First-principles data

With r²SCAN, we obtain for an In atom (bonded to 6 O; 2.73 Å from the defect) at interstitial H (charge -1; as H on metal; nearest metals Ga at 1.7 Å, In at 2.0 Å, In at 2.7 Å, Ga at 3.1 Å and Ga at 3.1 Å) in amorphous phase of InGaZnO$_4$ (270 K/ps quench) (remark: not checked against measurements; a learned potential made the glass; usually not the lowest form at this charge; without the cell's charged background, about 0.2 eV higher per unit of positive charge; with the core hole its sign may differ) an In 1s binding energy shift without final-state effects, relative to the In average in the defect-free film of -0.40 eV and an In 1s BE shift (initial state only, same atom, defective minus pristine) of 0.06 eV. Calculations on an In atom (bonded to 5 O; to 6 O without the defect; 2.20 Å from the defect) at an O vacancy (charge 0; the missing O was bonded to 2 In and 2 Zn; nearest metals Zn at 1.6 Å, In at 1.9 Å, In at 2.2 Å, Zn at 2.4 Å and In at 3.5 Å) in amorphous mixed oxide of indium, gallium and zinc in the atomic proportions 2:1:1 with r²SCAN (remark: not checked against measurements; a learned potential made the glass; with the core hole its sign may differ) yield an In 1s binding energy shift without final-state effects, relative to the In average in the defect-free film of 0.66 eV and an In 1s BE shift (initial state only, same atom, defective minus pristine) of 0.59 eV.